DFT results

crystal	space group	case	method	remark	result
amorphous indium gallium oxide with an atomic In:Ga ratio of 1:2	-	In atom (bonded to 4 O and 1 H; to 5 O without the defect; 1.96 Å from the defect) at an O vacancy holding one H (charge +1; as H on metal; the missing O was bonded to 1 In and 2 Ga; nearest metals Ga at 1.9 Å, In at 2.2 Å, Ga at 2.3 Å, Ga at 3.1 Å and Ga at 3.7 Å)	r2SCAN meta-GGA	such values missed their lab check, which had only other elements; a learned potential made the glass	¹¹⁵In C_Q 335 MHz; quadrupolar asymmetry parameter ηQ 0.35
cubic STO	-	Ar(i) center	r2SCAN meta-GGA	the guest may have taken a host atom's site	distance between Ar and its nearest neighbor Ti in the 0 charge state 2.40 Å
bare anatase TiO2(101)	-	etch step NF3(g) → F (on 1 Ti) + F (on 2 Ti) + NF (on 1 O), which frees NOF, with the surface's Ti-O and Ti-O parted (NF3 breaking its N-F bond), 1.16 nm² cell	rev-vdW-DF2//r2SCAN+rVV10	not checked against measurements	reaction barrier with respect to the adsorbed reactant 0.53 eV; transition-state energy relative to the separated reactants 0.24 eV; Ea,rev 3.92 eV; overall barrier height, max(Ej − Ei) for state j after state i 0.53 eV
O dangling bond (backed by one Hf) near the interface of amorphous HfO2 on monolayer WSe2	-	1.2 Å into the amorphous HfO2 from interface 1, total charge 0, reaction: O-H → bare O + H on a nearby anion	HISS	one path at one site in one model; the atom ends bonded to another, not bare; not checked against measurements	activation energy of the reverse reaction 0.55 eV; energy of the final state relative to the initial state 1.29 eV
W(C6H6)2(gas) + 3 H2(gas) → W(solid) + C6H6(gas) + 3 C2H4(gas)	-	-	rev-vdW-DF2	this method missed its lab check, putting depositions too far uphill	electronic energy change of the reaction, ΔE -1.79 eV; reaction Gibbs energy at 200 °C with all gaseous species at partial pressures of 1 bar -2.00 eV; reaction Gibbs energy at 300 °C with all gaseous species at partial pressures of 1 bar -2.13 eV; reaction Gibbs energy at 400 °C with all gaseous species at partial pressures of 1 bar -2.25 eV
a free-standing (101) film of 4 cation layers cut from polar orthorhombic (Pca21) Hf0.5Zr0.5O2	-	polar axis c, Hf and Zr in alternate planes, with 1 × (OH⁻ added on the positive face and H⁺ added on the negative face) per 37 Å² cell	LDA on r2SCAN+rVV10 geometries	not checked against measurements; the bare film is only metastable	total-energy change per pair of compensating surface charges, relative to the bare film, with H2O consumed (negative if favored) -2.755 eV
clean β-Ga2O3 (010) surface	-	ordered monolayer of the amine C4H11N (R-NH2 → RNH2*, R = butyl)	BEEF-vdW on rev-vdW-DF2 geometries	this kind of calculation missed its lab check; at one density or more, includes a rearrangement of the surface	SAM packing density with the lowest energy per adsorbate (1.46 vs 2.91 vs 4.37) 1.46 molecules/nm²
amorphous indium gallium oxide with an atomic In:Ga ratio of 1:1	-	12 O atoms (those within 4 Å of the defect) at an O vacancy (charge +2; the missing O was bonded to 3 Ga; nearest metals Ga at 2.0 Å, Ga at 2.2 Å, Ga at 2.3 Å, Ga at 3.2 Å and In at 3.5 Å)	r2SCAN meta-GGA	not checked against measurements; a learned potential made the glass; without the cell's charged background, about 0.2 eV higher per unit of positive charge	initial-state contribution to the mean oxygen 1s binding-energy shift from the same atoms in the absence of the defect 0.14 eV
monoclinic ZrO2	P21/c	vacancy on O's site, threefold O site, neutral, 1e20 defects/cm³, 300 K, relaxation-time approximation	HSE06 (partly with r2SCAN force constants) + T-matrix and Boltzmann transport	the same calculation in r2SCAN missed its lab check; the change in the bonds probably reaches beyond the atoms calculated; the host's anharmonic force constants fit less well than usual; a lower structure may have been missed; this charge state may not be the stable one	phonon frequency at 50% cumulative lattice thermal conductivity 2.8 THz; phonon mean free path Λ corresponding to a normalized cumulative thermal conductivity of 50% 24 nm
amorphous In-Ga oxide (In:Ga = 1:5)	-	O atom (neighbours Ga at 1.86 Å (which has 5 O), Ga at 1.87 Å (4 O), Ga at 1.90 Å (5 O); 3.82 Å from the defect) at an O vacancy (charge 0; the missing O was bonded to 3 Ga; nearest metals Ga at 1.5 Å, Ga at 1.8 Å, Ga at 2.1 Å, Ga at 3.2 Å and Ga at 3.5 Å)	r2SCAN with half a core hole	such values missed their lab check; a learned potential made the glass	oxygen K-edge absorption threshold shift ΔE relative to the same atom in the absence of the defect 0.39 eV; centre-of-gravity shift of the O K-edge absorption spectrum with respect to the same atom in the defect-free cell -0.08 eV
beta-yttrium fluoride	-	C(Y) center	HSE06 hybrid DFT	-	distance between C and its nearest neighbor F in the -3 charge state 1.30 Å; distance of the C atom from the lattice site, charge -3 2.06 Å; distance between C and its nearest neighbor F in the -4 charge state 1.37 Å; distance of the C atom from the lattice site, charge -4 2.33 Å; distance between C and its nearest neighbor F in the -5 charge state 1.62 Å; distance of the C atom from the lattice site, charge -5 3.83 Å
MoO2Br2* → MoOBr2* + O* on I-precovered, Si-terminated tetragonal MoSi2(112) (5.6 I/nm²)	-	supercell area of 1.24 nm²	harmonic transition-state theory on rev-vdW-DF2	this method missed its lab check on clean surfaces' barriers; the surface itself rearranges; the layer rearranges into a higher form than its reference, and a lower one may exist; the barrier may be too high, as the path starts above the reactants' lowest state; the search may have missed a lower arrangement of the layer; may be too fast, as any rise to the separated fragments isn't counted	log10 k_fwd (s⁻¹) at 200 °C 0.0; log10 k_fwd (s⁻¹) at 300 °C 2.3; log10 k_fwd (s⁻¹) at 400 °C 3.9
amorphous gallium zinc oxide with an atomic Ga:Zn ratio of 1:5	-	Zn atom (bonded to 4 O; 3.93 Å from the defect) (the higher in coupling of 2 such) at an O vacancy holding one H (charge +1; as H on metal; the missing O was bonded to 1 Ga and 3 Zn; nearest metals Zn at 1.7 Å, Zn at 2.1 Å, Zn at 2.2 Å, Ga at 3.0 Å and Zn at 3.4 Å)	r2SCAN meta-GGA	such values missed their lab check; a learned potential made the glass	⁶⁷Zn NQCC (C_Q) 18.8 MHz; quadrupolar asymmetry parameter ηQ 0.76
initially bare Si(100), with buckled dimers (p(2×2)), then modified (added HBr: 3.4 per nm²)	-	recoil ejection of H from the surface, kick along the outward normal to the H atom, which has 1 H-Si bond to the surface and lies 0.62 Å below the highest atom, 1.18 nm² cell at 0 K, one trajectory after a recoil of 3.719 eV	r2SCAN molecular dynamics	-	highest force resisting the escape of H from the surface 2.99 eV/Å; hydrogen height increase Δh at peak force 0.53 Å; ejection angle from the surface normal as the H clears the surface 27 °; parallel kinetic energy E∥ of H on clearing the surface 0.05 eV; Ek(slab) when the H gets clear of the surface 0.03 eV; maximum slab-atom displacement d_max as the H clears the surface 0.07 Å
gaseous Se(OH)(OtBu)	-	name: (tert-butoxo)(hydroxo)selenium	ωB97M-V//ωB97X-D3(BJ)	-	contribution of selenium 4p atomic orbitals to the molecular orbital holding the excess electron in the relaxed anion 69 %; contribution of oxygen 2p atomic orbitals to the molecular orbital holding the excess electron in the relaxed anion 26 %; rms radius of the added electron's orbital at the anion equilibrium geometry 1.7 Å
bixbyite indium(III) oxide	-	nearest-neighbor Al(In)–W(In) pair, charge +3, C1 symmetry, local vibrational mode: the only one found about its light atoms, mainly a stretch of O-Al	RPBE at r2SCAN's lattice	its lab check passed, but had no case like this	harmonic wavenumber ν̃ 664 cm-1